Computed values

| Compound | Symmetry | Theory | Elastic stiffness c44 [GPa] | Polycrystalline Poisson's ratio ν (Hill average) | Polycrystalline longitudinal sound velocity [km/s] | Polycrystalline transverse sound velocity [km/s] | Debye characteristic temperature from elastic data [K] |
|---|---|---|---|---|---|---|---|
| Pb2HgSSe2 | P3m1 | SevenNet-0 (machine-learned potential) | 1.96 | 0.435 | 2.269 | 0.771 | 79.53 |
| Zr4C2SbTe | P-6m2, hexagonal | PET-OMat-S (machine-learned potential) | 98.22 | 0.261 | 5.650 | 3.213 | 404.4 |